First-principles data

Compound	Symmetry	System	Functional	Result
ZnNbCu4	F-43m	on the lattice of MgNbCu4	PBEsol	lowest optical phonon at the zone centre (negative if imaginary) 69.77 cm⁻¹
MgZn2Al3	Cmmm	in the unit cell of MgZn2Ga3	PET-OMat-S (machine-learned potential)	lowest optical phonon at the zone centre (negative if imaginary) 82.40 cm⁻¹
BaTiN2	I-42d	at 20 GPa	r2SCAN	lowest optical phonon at the zone centre (negative if imaginary) 87.95 cm⁻¹; mean electronic relative permittivity 7.436; long-wavelength refractive index (mean over directions) 2.727; birefringence (extraordinary less ordinary index) -0.253
L11 PtCu	R-3m	at 9 GPa	MACE-MPA-0 (machine-learned potential)	lowest optical phonon at the zone centre (negative if imaginary) 111.0 cm⁻¹
Cs3Au2I	P4/mmm	-	PBEsol	lowest optical phonon at the zone centre (negative if imaginary) 28.30 cm⁻¹
Sn4Si3C	P3m1	(0001) biaxial strain, ε = +1.5%	PBEsol	lowest optical phonon at the zone centre (negative if imaginary) 42.40 cm⁻¹
LaBiAl2O6	Imm2	uniaxial [100] strain of -1.5%	SevenNet-0 (machine-learned potential)	lowest optical phonon at the zone centre (negative if imaginary) -28.92 cm⁻¹
Ac2O3 (actinium oxide)	P-3m1	external pressure of 12 GPa	r2SCAN	lowest optical phonon at the zone centre (negative if imaginary) 92.30 cm⁻¹
Ni2AgSb	Fm-3m	in the unit cell of Ni2CuSb	PBEsol	lowest optical phonon at the zone centre (negative if imaginary) 184.7 cm⁻¹
LaCuO2	Pmma	-	vdW-DF2	lowest optical phonon at the zone centre (negative if imaginary) -118.5 cm⁻¹
ScRh3	P63/mmc	-	PBEsol	lowest optical phonon at the zone centre (negative if imaginary) 101.0 cm⁻¹; resistivity from phonons at 300 K (in the basal plane) 16.14 μΩ cm; resistivity from phonons at 300 K (along c) 15.72 μΩ cm; electron-phonon coupling constant λ 0.335; electrons' mean free path at 300 K 7.415 nm
BaN2 (barium pernitride)	C2/c	-	r2SCAN	lowest optical phonon at the zone centre (negative if imaginary) 87.77 cm⁻¹
MgY2Te4	R-3m	-	HSE06+D3	lowest optical phonon at the zone centre (negative if imaginary) 30.84 cm⁻¹
AcScSO6	P312	-	PBEsol	lowest optical phonon at the zone centre (negative if imaginary) 64.95 cm⁻¹; mean electronic relative permittivity 4.028; long-wavelength refractive index (mean over directions) 2.007; birefringence (extraordinary less ordinary index) -0.096
ordered In1.5Al0.5NAs	R3m	-	PBEsol	lowest optical phonon at the zone centre (negative if imaginary) 39.26 cm⁻¹
Ni2Cu3	R-3m	-	PBEsol	lowest optical phonon at the zone centre (negative if imaginary) 77.33 cm⁻¹
InAuSb2	Cmmm	-	PBEsol	lowest optical phonon at the zone centre (negative if imaginary) 58.16 cm⁻¹
In6AsPS4	C2/m	-	PET-MAD-S 1.6 (machine-learned potential)	lowest optical phonon at the zone centre (negative if imaginary) 24.13 cm⁻¹
LuHfNO2	I212121	-	MACE-MPA-0 (machine-learned potential)	lowest optical phonon at the zone centre (negative if imaginary) 39.05 cm⁻¹
Pt3CuAl2	P3m1	-	PBEsol	lowest optical phonon at the zone centre (negative if imaginary) 34.39 cm⁻¹
AlBAs2	P-4m2	-	PBEsol	lowest optical phonon at the zone centre (negative if imaginary) 70.12 cm⁻¹
ordered Ga0.75Al0.25As0.25Sb0.75	Pmm2	-	SevenNet-0 (machine-learned potential)	lowest optical phonon at the zone centre (negative if imaginary) 51.59 cm⁻¹
ordered Mg0.25Cd0.5Zn0.25O	R3m	-	HSE06	lowest optical phonon at the zone centre (negative if imaginary) 38.07 cm⁻¹
Sn2AsS	R-3m	uniaxial [11-20] strain of -1.2%	PET-OMat-S (machine-learned potential)	lowest optical phonon at the zone centre (negative if imaginary) 27.06 cm⁻¹
ordered Mg0.25Cd0.75S	P3m1	+3% axial strain along [0001] at fixed cross-section	r2SCAN	lowest optical phonon at the zone centre (negative if imaginary) 37.13 cm⁻¹; mean electronic relative permittivity 4.948; long-wavelength refractive index (mean over directions) 2.224
TaPd2Zn	P4/mmm	-	HSE06	lowest optical phonon at the zone centre (negative if imaginary) 112.5 cm⁻¹
CdSe	Fm-3m	+1% biaxial strain in the (001) plane	optB86b-vdW	lowest optical phonon at the zone centre (negative if imaginary) 81.48 cm⁻¹
CaAg2GeS4	I222	uniaxial [100] strain of +1.5%	HSE06	lowest optical phonon at the zone centre (negative if imaginary) 47.38 cm⁻¹
AlBN2	Pm	-	rev-vdW-DF2	lowest optical phonon at the zone centre (negative if imaginary) 273.5 cm⁻¹
Nb5Ga	P2/m	+1.5% axial strain along [100] at fixed cross-section	r2SCAN	lowest optical phonon at the zone centre (negative if imaginary) 95.38 cm⁻¹
Cd8S6SeTe	R3m	-	r2SCAN	lowest optical phonon at the zone centre (negative if imaginary) 16.98 cm⁻¹
BaZnBO3F	P-6	(11-20) biaxial strain, ε = +2%	PBEsol	lowest optical phonon at the zone centre (negative if imaginary) 101.0 cm⁻¹; mean electronic relative permittivity 3.101; long-wavelength refractive index (mean over directions) 1.761